Within r2SCAN meta-GGA, BaIr2P2 (I4/mmm) is found to have a theoretical band gap of 0.00 eV.
monoclinic At3 Ca5 P3 Sr1 (Cm, #8) (at 3 GPa) was studied in DD-r2SCANH, where its theoretical band gap equals 2.77 eV.
orthorhombic indium arsenate (Cmmm, #65) was studied in r2SCAN meta-GGA, where its theoretical band gap equals 0.78 eV.
Within HSE06 hybrid DFT, NbRh2 (Cmcm) (on the lattice of WRh2) is found to have a theoretical band gap of 0.00 eV.
Within r2SCANh, orthorhombic Br3 Cs1 In1 (Imm2, #44) (-1.5% biaxial strain parallel to (001)) is found to have a theoretical band gap of 3.68 eV.
Mg2CdZnSe3S (Cm) was studied in HISS, where its theoretical band gap equals 3.19 eV.
orthorhombic Eu1 F1 Mn1 Sb1 (Pmmn, #59) (at 3 GPa) was studied in HSE06 hybrid DFT, where its theoretical band gap equals 1.12 eV.
monoclinic ordered Cs0.5K0.5C4N3 (Cm, #8) was studied in HSE06 hybrid DFT, where its theoretical band gap equals 5.11 eV.
rhombohedral Cd1 In2 O6 Zn2 (R3m, #160) was studied in LDA+U, where its theoretical band gap equals 0.62 eV.
Within SOGGA11, tetragonal Au1 Na1 O1 Rb2 (P4/mmm, #123) (lattice fixed to that of K2NaAuO) is found to have a theoretical band gap of 0.87 eV.
tetragonal Al1 P1 Se4 (I-4, #82) (lattice fixed to that of AlPS4) was studied in r2SCAN meta-GGA, where its theoretical band gap equals 1.13 eV.
Ag2SnSb (Fm-3m) was studied in AM05, where its theoretical band gap equals 0.00 eV.